DFT results

Calculations on a Zn atom (bonded to 4 O; 3.82 Å from the defect) at an O vacancy (charge +2; the missing O was bonded to 2 In and 1 Ga; nearest metals In at 2.2 Å, Ga at 2.3 Å, In at 2.4 Å, In at 3.3 Å and Ga at 3.6 Å) in a-InGaZnO4 at a low density of 5.53 g/cm³ with HSE06 on r2SCAN geometries (remark: such values missed their lab check; a learned potential made the glass) yield a ⁶⁷Zn C_Q of 21.0 MHz.
Calculations on a Zn atom (bonded to 4 O; 1.88 Å from the defect) at an O vacancy (charge +2; the missing O was bonded to 1 In and 3 Zn; nearest metals Zn at 1.9 Å, In at 2.6 Å, Zn at 2.7 Å, Zn at 2.7 Å and Zn at 3.1 Å) in amorphous In-Zn-O with In:Zn = 1:3 with HSE06 on r2SCAN geometries (remark: such values missed their lab check; a learned potential made the glass; the sign means little, as η is near 1) yield a ⁶⁷Zn C_Q of -12.6 MHz.